{"formula": "tetragonal ZnAu2SiTe4", "sg": "I-42m, no. 121", "xc": "vdW-DF3-opt2", "formation energy from the elements [eV per atom]": -0.02}
{"formula": "tetragonal Al2Cu2NiRhNb2", "sg": "P-4m2, no. 115", "xc": "DFT-HSE06", "formation energy from the elements [eV per atom]": -0.43}
{"formula": "tetragonal SrPdGe3 (strontium palladium germanide)", "sg": "I4mm, no. 107", "xc": "PET-OMat-S (machine-learned potential)", "formation energy from the elements [eV per atom]": -0.55}
{"formula": "InPO4", "sg": "I41/amd", "xc": "DFT-r2SCAN", "formation energy from the elements [eV per atom]": -2.26}
{"formula": "rhombohedral HgSiF6", "sg": "R-3, no. 148", "xc": "DFT-r2SCAN", "formation energy from the elements [eV per atom]": -2.74}
{"formula": "tetragonal TaZnGe2 (tantalum zinc germanide)", "sg": "P4/nmm, no. 129", "xc": "DFT-HSE06", "formation energy from the elements [eV per atom]": -0.03}
{"formula": "rhombohedral ScSbS3", "sg": "R3c, no. 161", "xc": "DFT-PBEsol", "formation energy from the elements [eV per atom]": -1.09}
{"formula": "orthorhombic intermetallic TiCoMo", "sg": "Imma, no. 74", "xc": "DFT-PBEsol", "formation energy from the elements [eV per atom]": -0.12}
{"formula": "trigonal ordered PtS0.5SeTe0.5", "sg": "P3m1, no. 156", "xc": "rVV10", "formation energy from the elements [eV per atom]": -0.33}
{"formula": "tetragonal intermetallic Nb2MoAu2", "sg": "I4/mmm, no. 139", "xc": "LAK", "formation energy from the elements [eV per atom]": -0.14}
{"formula": "trigonal CSi5", "sg": "P3m1, no. 156", "xc": "PET-OMAD-S (machine-learned potential)", "formation energy from the elements [eV per atom]": 0.24}
{"formula": "rosiaite-type MnSb2O6", "xc": "rMS-RPBEl", "formation energy from the elements [eV per atom]": -1.33}
{"formula": "rhombohedral ordered GeS0.2Se0.6Te0.2", "sg": "R3m, no. 160", "xc": "r²SCAN+SOC", "remark": "doubtful: it includes the strain energy of another functional's geometry", "formation energy from the elements [eV per atom]": -0.13}
{"formula": "tetragonal CuSc2InN (copper scandium indium nitride)", "sg": "P4/mmm, no. 123", "xc": "N12", "formation energy from the elements [eV per atom]": -0.64}
{"formula": "trigonal VZrSe3Te", "sg": "P3m1, no. 156", "xc": "mBEEF", "remark": "doubtful: it includes the strain energy of another functional's geometry", "formation energy from the elements [eV per atom]": -0.98}
{"formula": "tetragonal ordered ZnS0.5Se0.5", "sg": "P-4m2, no. 115", "xc": "DFT-r2SCAN", "formation energy from the elements [eV per atom]": -0.91}
{"formula": "SrCuPb", "sg": "I41md", "xc": "DFT-r2SCAN", "formation energy from the elements [eV per atom]": -0.35}
{"formula": "cubic intermetallic LiAg3", "sg": "Pm-3m, no. 221", "xc": "OFR2", "formation energy from the elements [eV per atom]": -0.11}
{"formula": "hexagonal ordered PdIn0.5Al0.5", "sg": "P63/mmc, no. 194", "xc": "DFT-r2SCAN", "formation energy from the elements [eV per atom]": -0.69}
{"formula": "rhombohedral ordered CdS0.4Se0.6", "sg": "R-3m, no. 166", "xc": "BLYP", "remark": "doubtful: it includes the strain energy of another functional's geometry", "formation energy from the elements [eV per atom]": -0.42}
{"formula": "monoclinic intermetallic RhCo3Pt2", "sg": "P2/m, no. 10", "xc": "AM05", "remark": "doubtful: it includes the strain energy of another functional's geometry", "formation energy from the elements [eV per atom]": -0.02}
{"formula": "AlB2-type ScB2", "xc": "PET-MAD-S 1.6 (machine-learned potential)", "formation energy from the elements [eV per atom]": -0.93, "expt.": "formation enthalpy = -63.3 kcal/mol (298 K)"}
{"formula": "Zr2SnS6", "sg": "C2/m", "xc": "r²SCAN+D3(BJ)", "formation energy from the elements [eV per atom]": -1.42}
{"formula": "tetragonal ordered Mg0.2Hg0.8O", "sg": "I4/m, no. 87", "xc": "DFT-r2SCAN", "formation energy from the elements [eV per atom]": -0.75}
{"formula": "KNa2Au3Sb2", "sg": "R-3m", "xc": "PET-OMAD-S (machine-learned potential)", "formation energy from the elements [eV per atom]": -0.39}
{"formula": "AgNaSn2F6", "sg": "R3", "xc": "SevenNet-0 (machine-learned potential)", "formation energy from the elements [eV per atom]": -2.10}
{"formula": "tetragonal LiMgAgTe2 (lithium magnesium silver telluride)", "sg": "I-4m2, no. 119", "xc": "DFT (LDA)", "formation energy from the elements [eV per atom]": -0.49}
{"formula": "In5PAs4", "sg": "Imm2", "xc": "DFT-PBEsol", "formation energy from the elements [eV per atom]": -0.19}
{"formula": "Pt4S3O", "sg": "I-42m", "xc": "DFT-PBEsol", "formation energy from the elements [eV per atom]": -0.40}
{"formula": "NaAgTe", "sg": "P63/mmc", "xc": "DFT-PBEsol", "formation energy from the elements [eV per atom]": -0.49}
{"formula": "hexagonal BaPdP (barium palladium phosphide)", "sg": "P63/mmc, no. 194", "xc": "WC", "formation energy from the elements [eV per atom]": -1.05}
{"formula": "LiAu2SbS4", "sg": "I-4", "xc": "DFT-PBEsol", "formation energy from the elements [eV per atom]": -0.23}